DFT results

Formula & Symmetry & Theory & Remark & ΔH$_{mix}$ relative to KF (Fm$\bar{3}$m) and LiF (Fm$\bar{3}$m) [meV/atom] \\
\hline
KLi5F6 & C2/m & LDA & doubtful: it includes the strain energy of another functional's geometry & 119.3 \\